Mn$_3$WO$_8$ (C2/m, #12), lattice parameters set to CrMn$_3$O$_8$ values by PBE -> mean density of states in a window of roughly ±0.4 eV centred on E$_F$ 0.407 states/eV per atom, degree of spin polarisation around E$_F$ -27.43 %, maximum atom-resolved spin moment 2.450 Bohr magnetons
Os$_4$LaSb$_{12}$ (Im$\bar{3}$, #204) by PBE -> mean density of states in a window of roughly ±0.4 eV centred on E$_F$ 0.323 states/eV per atom
TiRuSrBaO$_6$ (P4/nmm, #129) by r²SCAN -> mean density of states in a window of roughly ±0.4 eV centred on E$_F$ 0.157 states/eV per atom, degree of spin polarisation around E$_F$ -60.51 %, maximum atom-resolved spin moment 1.129 Bohr magnetons
Sn$_3$MoS$_7$Te (R3m, #160) by PBEsol -> mean density of states in a window of roughly ±0.4 eV centred on E$_F$ 0.513 states/eV per atom
Ge$_4$WSiO$_8$ (P2/m, #10) by RPBE -> mean density of states in a window of roughly ±0.4 eV centred on E$_F$ 0.176 states/eV per atom
CsW3Cl9 (P-3), +1.6% biaxial strain in the (0001) plane by optB88-vdW (remark: doubtful: the average over energy may be far from the value at the Fermi level itself, and can even change the other way) -> mean density of states in a window of roughly ±0.4 eV centred on E$_F$ 0.393 states/eV per atom
WSiC$_2$ (P3m1, #156), 8 GPa by PBEsol -> mean density of states in a window of roughly ±0.4 eV centred on E$_F$ 0.325 states/eV per atom
NbTa$_3$S$_7$Se (P3m1, #156), (0001) biaxial strain, ε = +1.5% by PBE+D3(BJ) (remark: doubtful) -> mean density of states in a window of roughly ±0.4 eV centred on E$_F$ 0.664 states/eV per atom
VHfS$_4$ (P$\bar{6}$m2, #187), ferromagnetic order by PBEsol -> mean density of states in a window of roughly ±0.4 eV centred on E$_F$ 0.382 states/eV per atom, degree of spin polarisation around E$_F$ -18.57 %, maximum atom-resolved spin moment 0.727 Bohr magnetons
CuCeCaO$_4$ (Aem2, #39), (001) biaxial strain, ε = +1% by LDA -> mean density of states in a window of roughly ±0.4 eV centred on E$_F$ 0.352 states/eV per atom, strain energy 1.506 meV/atom, average in-plane normal stress (+ tensile, − compressive) 2.233 GPa
Ni$_3$RuSi$_8$ (R$\bar{3}$m, #166) by LAK -> mean density of states in a window of roughly ±0.4 eV centred on E$_F$ 0.244 states/eV per atom
Nb$_2$ZrHfO$_8$ (P2, #3) by LDA -> mean density of states in a window of roughly ±0.4 eV centred on E$_F$ 0.466 states/eV per atom
Mo$_5$Ti$_3$N$_8$ (Pmm2, #25), +1.5% uniaxial strain parallel to [001] by r²SCAN -> mean density of states in a window of roughly ±0.4 eV centred on E$_F$ 0.312 states/eV per atom, strain energy 3.300 meV/atom, σ$_{uniaxial}$ (tensile > 0) 7.240 GPa
TaW3Si8 (Immm) by PBE (remark: doubtful: the average over energy may be far from the value at the Fermi level itself, and can even change the other way) -> mean density of states in a window of roughly ±0.4 eV centred on E$_F$ 0.238 states/eV per atom
TiNbHf$_2$O$_8$ (P$\bar{4}$2m, #111), +0.8% uniaxial strain parallel to [001] by PBE (remark: doubtful) -> mean density of states in a window of roughly ±0.4 eV centred on E$_F$ 0.214 states/eV per atom, degree of spin polarisation around E$_F$ 50.04 %
Ta$_4$CN (P31m, #157) by PBE -> mean density of states in a window of roughly ±0.4 eV centred on E$_F$ 0.328 states/eV per atom
NbHf$_5$C$_6$ (C2/m, #12), ε$_{biax}$ = +2.4% in the (001) plane, all other strains zero by PBE -> mean density of states in a window of roughly ±0.4 eV centred on E$_F$ 0.195 states/eV per atom, strain energy 25.98 meV/atom, average in-plane normal stress (+ tensile, − compressive) 13.48 GPa
ordered Mg$_7$Al$_{0.5}$Ga$_{0.5}$ (Amm2, #38) by PBEsol -> mean density of states in a window of roughly ±0.4 eV centred on E$_F$ 0.390 states/eV per atom
Mg$_2$Y (P6$_3$/mmc, #194) by r2SCAN+SOC -> mean density of states in a window of roughly ±0.4 eV centred on E$_F$ 0.927 states/eV per atom
HfTi2Nb3N6 (C2/m), +1% uniaxial strain along [001] by PBEsol -> mean density of states in a window of roughly ±0.4 eV centred on E$_F$ 0.422 states/eV per atom, strain energy 1.161 meV/atom, σ$_{uniaxial}$ (tensile > 0) 3.671 GPa
MoNb$_3$S$_8$ (P$\bar{6}$m2, #187) by LDA (remark: doubtful) -> mean density of states in a window of roughly ±0.4 eV centred on E$_F$ 0.529 states/eV per atom
Ta2V3Si (P63/mmc), +4.5% biaxial strain in the (0001) plane by PBE -> mean density of states in a window of roughly ±0.4 eV centred on E$_F$ 1.073 states/eV per atom, strain energy 42.94 meV/atom, average in-plane normal stress (+ tensile, − compressive) 9.303 GPa
RuMgO$_3$ (Pnma, #62) by PBE -> mean density of states in a window of roughly ±0.4 eV centred on E$_F$ 0.731 states/eV per atom, degree of spin polarisation around E$_F$ -3.88 %, maximum atom-resolved spin moment 0.091 Bohr magnetons, total-energy difference E − E_R$\bar{3}$ 4.55 meV/atom
delta3-MoN, +0.5% uniaxial strain parallel to [0001] by PBE -> mean density of states in a window of roughly ±0.4 eV centred on E$_F$ 0.413 states/eV per atom, strain energy 0.402 meV/atom, σ$_{uniaxial}$ (tensile > 0) 3.008 GPa